According to r²SCAN, a (0001) slab of Te (P3_121, trigonal) (8.0 Å film) has a surface energy of 0.6 J/m².
At the EAM (force field) level, a (11-20) slab of AgCu2 (P-3m1, trigonal) (4.0 Å film) shows a surface energy of 1.4 J/m².
At the PBE level, a (11-20) slab of AlGaO3 (R3c, rhombohedral) (7.3 Å film) (remark: doubtful: it includes the strain energy of another functional's geometry) shows a surface energy of 1.7 J/m².
At the PBE level, a (111) slab of gamma′-TaCo3 (6.2 Å film) (remark: doubtful: it includes the strain energy of another functional's geometry) shows a surface energy of 2.8 J/m².
According to SevenNet-l3i5 (machine-learned potential), a (100) slab of HfZrN (Pmn2_1, orthorhombic) (8.2 Å film) has a surface energy of 1.3 J/m².
At the MACE-MPA-0 (machine-learned potential) level, a (11-20) slab of ferroelectric LiTaO3 (10.3 Å film) shows a surface energy of 1.2 J/m².
According to MACE-MPA-0 (machine-learned potential), the (010) surface of CrTiHfN3 (Imm2) (8.6 Å film) has a surface energy of 1.2 J/m².
At the PBE level, a (001) slab of pyrite FeS2 (10.6 Å film) (remark: doubtful: it includes the strain energy of another functional's geometry) shows a surface energy of 1.1 J/m².
At the PBEsol level, a (010) slab of W3Ag (Cmmm, orthorhombic) (4.4 Å film) shows a surface energy of 2.5 J/m².
According to PBE, the (11-20) surface of TaNbC2 (P-6m2) (7.4 Å film) has a surface energy of 2.3 J/m².
According to PBE, the (10-10) surface of MgCdSe2 (P63mc) (7.5 Å film) has a surface energy of 0.4 J/m².
According to PBEsol, a (10-10) slab of Ti4Al2CN (P-3m1, trigonal) (5.2 Å film) has a surface energy of 2.6 J/m².
At the PET-MAD-S 1.6 (machine-learned potential) level, a (100) slab of LaCuSb2 (P4/nmm, tetragonal) (8.7 Å film) shows a surface energy of 0.7 J/m².
According to PBE, the (11-20) surface of TaNbP2 (P-6m2) (6.6 Å film) has a surface energy of 2.4 J/m².
According to SevenNet-l3i5 (machine-learned potential), a (11-20) slab of Hg2SSe (P3m1, trigonal) (8.5 Å film) has a surface energy of 0.1 J/m².
At the LDA level, a (010) slab of TlAlPAs (Pm, monoclinic) (6.2 Å film) (remark: doubtful: it includes the strain energy of another functional's geometry) shows a surface energy of 0.7 J/m².
According to PBE, a (010) slab of TiSiO4 (Cmmm, orthorhombic) (9.6 Å film) has a surface energy of 1.1 J/m².
According to MACE-MPA-0 (machine-learned potential), a (11-20) slab of NbVN2 (P3m1, trigonal) (4.6 Å film) has a surface energy of 1.3 J/m².
According to optB88-vdW, the (11-20) surface of WC-type CrC (P-6m2) (6.7 Å film) (remark: doubtful: it includes the strain energy of another functional's geometry) has a surface energy of 3.9 J/m².
According to PBEsol, a (11-20) slab of TaWMo (P3m1, trigonal) (4.5 Å film) (remark: doubtful: it includes the strain energy of another functional's geometry) has a surface energy of 3.1 J/m².
According to PBE, the (010) surface of brookite TiO2 (Pbca) (9.3 Å film) has a surface energy of 0.8 J/m². Experimentally, TiO2 (brookite, Pbca) has a mean surface energy of 1 J/m² (calorimetry).
According to SevenNet-0 (machine-learned potential), a (11-20) slab of CdHgSeTe (P3m1, trigonal) (4.5 Å film) has a surface energy of 0.1 J/m².
At the revPBE level, a (001) slab of NaCl-type KH (11.2 Å film) (remark: doubtful: it includes the strain energy of another functional's geometry) shows a surface energy of 0.1 J/m².
According to PET-MAD-S 1.6 (machine-learned potential), the (110) surface of CuSe (F-43m) (3.8 Å film) has a surface energy of 0.5 J/m².